DFT (r2SCAN) predicts that RbZr2As3O12 (space group R-3c, #167) has a mean Bader charge (Rb) of 0.91 e, a mean Bader charge (Zr) of 2.80 e, a mean Bader charge (As) of 2.92 e and a mean Bader charge (O) of -1.27 e.
DFT (r2SCAN) predicts that InZr4 (space group Imma, #74) has a mean Bader charge (Zr) of 0.31 e and a mean Bader charge (In) of -1.22 e.
r2SCAN+rVV10 gives (C6H8N4)I2 (space group C2/m, #12) a mean Bader charge (C) of 0.34 e, a mean Bader charge (H) of 0.35 e, a mean Bader charge (N) of -0.85 e and a mean Bader charge (I) of -0.73 e.
r2SCAN+U predicts that Cu9Ti2O22B6 (space group P-1, #2) has a mean Bader charge (Cu) of 1.24 e, a mean Bader charge (Ti) of 2.39 e, a mean Bader charge (B) of 2.42 e and a mean Bader charge (O) of -1.38 e.